Computed values

lanthanum trifluoride (space group #185) by HSE06 -> calculated band-gap energy 9.78 eV [measured: LaF3 (P-3c1): band gap = 10.0 eV (approximate)]
thorium diantimonide (space group #129) by PBEsol -> ω_log 11.1 meV, product λ⟨ω²⟩ of EPC constant and mean square phonon frequency 43 meV²
GaZnLaO₄ (space group #82) by r2SCAN -> ε(0) 16.8
Hg₅TaHfTe (space group #129) by r2SCAN+rVV10 -> spin polarization of the current (negative for minority spin) 0.0 %, rms Fermi velocity 5.23 10⁵ m/s, lowest Drude plasma frequency in any crystal direction 1.15 eV, resistivity–mean free path product 30.8 10⁻¹⁶ Ω m², ρ0λ along the optimal transport axis 22.4 10⁻¹⁶ Ω m², resistivity × electron MFP, worst axis 119.9 10⁻¹⁶ Ω m²